Calculated properties

| Crystal | Space group | System | Functional | γ_surf [J m-2] |
|---|---|---|---|---|
| Rh3In6Te | Fmm2 | (111) face | r2SCAN | 0.96 |
| BeScB3O7 | C222_1 | (010) face | r2SCAN | 1.04 |